Crystal, Space group, Case, Theory, Remark, Result
Co-Au-Sn compound Co₃AuSn₂, -, "film with its surfaces parallel to the (101̄0) planes, ca. 11 Å thick, in the ordered crystal's own setting", PBEsol, -, magnetic moment 0.42 μB per atom
ZrNbSe₄ (zirconium niobium selenide), "P2/m, #10", "2D sheet, 1-layer-thick film", rVV10, -, cleavage energy 0.46 J/m²
Ca-Rh-Pd compound Ca₅RhPd₄, "P4/mmm, #123", "(1 1 0)-oriented surface, film 5.0 angstroms in thickness", r²SCAN, -, surface energy 0.82 J/m²
Co2NiCu, I-4m2, "(100) surface, 5.3 Å film", r²SCAN, -, density of states within about 0.2 eV of the Fermi level 0.843 states/eV per atom; largest spin moment on one atom 2.000 μB
Sc₈C₃NS₃, "R3̄m, #166", "neutral C on the S site (C_S), 30-atom supercell, referenced to the pure elements", SevenNet-0 (machine-learned potential), -, formation energy 3.67 eV
Ag₆SnSb (silver tin antimonide), "P4/mmm, #123", "In-on-Sn substitution (In_Sn), substitution level 1/4", HSEsol, -, density of states within about 0.4 eV of the Fermi level 0.249 states/eV per atom
La6Ag5Al, -, "(010) film, about 8 Å thick ({110} on the underlying cubic axes), with Mg for the outermost Ag", HSE12s, -, work function 3.46 eV
Ba-Au compound Ba₃Au₄, "Immm, #71", -, HSE06, -, density of states within about 0.2 eV of the Fermi level 0.517 states/eV per atom
CaGd₂O₄ (calcium gadolinium oxide), "Fd3̄m, #227", -, PBEsol, -, largest spin moment on one atom 6.852 μB
In₅AsSb₄(0 1 0), "Cm, #8", film 9.1 angstroms in thickness, r²SCAN, -, mean distance to the nearest neighbour 2.749 Å; distance between the film's outermost nuclei 7.594 Å; shortest distance between two atoms 2.626 Å
MgHgS₂ (magnesium mercury sulfide), "Cm, #8", "(0 1 0)-oriented surface, film 4.1 angstroms in thickness", r²SCAN, -, theoretical smallest direct gap 2.537 eV
W-Rh compound WRh₂, "I4₁/amd, #141", "(0 0 1)-oriented surface, film 22.9 angstroms in thickness", r2SCAN+SOC, -, surface energy 3.32 J/m²
Ca-Pd compound CaPd₇, "Fm3̄m, #225", -, HISS, -, density of states within about 0.4 eV of the Fermi level 0.752 states/eV per atom
Rb3PoH, R-3m, "neutral H vacancy, 35-atom cell, from the pure elements", r2SCAN+D3(BJ)-ATM, doubtful: it includes the strain energy of another functional's geometry, formation energy 1.21 eV
Bi₂Sb₄Se₃Te₆, "Cm, #8", "2D sheet, 1-layer-thick film", r2SCAN+D3(BJ), -, formation energy -0.18 eV per atom
Pt-Au-Ag compound PtAuAg₂, "Pmm2, #25", "neutral Ag monovacancy (V_Ag) (next to 6 Ag, 4 Au and 2 Pt), 32-atom supercell, referenced to the pure elements", r²SCAN, -, formation energy 0.95 eV
GST-124, "R3m, #160", "Pd-on-Ge substitution (Pd_Ge), substitution level 1/7", HSE06, doubtful, theoretical gap between filled and empty levels 0.166 eV
HfPt₂O₆ (hafnium platinum oxide), "P3̄1m, #162", "(101̄1)-oriented surface, film 12.5 angstroms in thickness", HISS, -, ionization energy 7.75 eV
Nb₃WCN₃(112̄0), "P3m1, #156", film 7.3 angstroms in thickness, PBEsol, -, surface energy 3.35 J/m²
MnHgC₄N₄Se₄, "P1, #1", -, r2SCAN+rVV10, -, largest spin moment on one atom 4.114 μB
barium platinate, "P6₃mc, #186", -, LMBJ, -, theoretical band gap 3.22 eV
CdHg₂Zn₂Se₅ (cadmium mercury zinc selenide), "F222, #22", "Sb-on-Se substitution (Sb_Se) (next to 2 Hg and 2 Zn), substitution level 1/15", HSE06, -, theoretical widest gap near the Fermi level 0.570 eV; theoretical gap between filled and empty levels 0.000 eV
MgBiS2Br, -, "(100) film, about 13 Å thick (on the ordered crystal's own axes), with In for the outermost Bi", PBEsol, -, theoretical smallest direct gap 1.843 eV
Mg₂CdZnO₄ (magnesium cadmium zinc oxide), "Pm, #6", -, HSE06, -, lattice constant a 5.799 Å; lattice constant b 3.333 Å; lattice constant c 10.68 Å